Computed values

compound & symmetry & case & theory & theoretical maximum gap around the Fermi energy [eV] & theoretical gap between the highest occupied and lowest unoccupied levels [eV] \\
\hline
ordered In$_{0.5}$Al$_{0.5}$P$_{0.5}$As$_{0.5}$ & Pmm2 & silicon substitutional on aluminum (Si$_\text{Al}$), 1 in every 8 substituted & DFT-r2SCAN & 1.377 & 0.000 \\